DFT results

C₁₁H₁₈O₃S₂ (No. 5) was studied in r²SCAN+rVV10, where its electron m* (∥ a) equals 27 m_0 and its conduction-band effective mass along b equals 48 m_0.

Ti₃V₃Ir₂ (No. 155) was studied in DFT-r2SCAN, where its slope of ln(magnetic moment) vs. ln(volume) equals 6.59 and its incompressibility K equals 196 GPa.

Within r²SCAN+rVV10, SrAg₂SnSe₄ (No. 23) is found to have an average QTAIM atomic volume of Ag of 22.0 Å³, an average QTAIM atomic volume of Sr of 20.6 Å³, an average QTAIM atomic volume of Sn of 19.3 Å³ and an average QTAIM atomic volume of Se of 32.0 Å³.

Y3Pd12Cu (P4/mmm) was studied in DFT-r2SCAN, where its bare plasma frequency ωpl equals 3.40 eV, its Fermi velocity vF (rms) equals 3.14 ×10⁵ m/s, its ρλ equals 17.8 ×10⁻¹⁶ Ω m², its smallest principal plasma frequency equals 2.50 eV, its maximum plasma frequency equals 3.77 eV and its best-axis ρλ equals 14.8 ×10⁻¹⁶ Ω m².

Within r²SCAN+U+rVV10, Cs2KCrCl6 (Fm-3m) is found to have a mean atomic volume of 30 Å³/atom.

Rb₃Fe₂S₄ (No. 62) was studied in r²SCAN+rVV10, where its average electron effective mass equals 26.00 m_0.

Within DFT-r2SCAN, Rh₂ZnAl₈ (No. 12) is found to have a stiffness coefficient c46 of 0.7 GPa.

CsNaTe (No. 129) was studied in r²SCAN with spin–orbit coupling, where its r2SCAN gap with SOC equals 2.44 eV.